Calculated properties

Mn2CoGe (Imm2) | r2SCAN meta-GGA | plasma energy: 2.40 eV | r.m.s. Fermi speed: 2.17 ×10⁵ m/s | resistivity–mean free path product (ρλ): 21.2 ×10⁻¹⁶ Ω m² | smallest principal plasma frequency: 1.22 eV | maximum plasma frequency: 3.21 eV | resistivity–mean free path product along the best axis: 12.7 ×10⁻¹⁶ Ω m²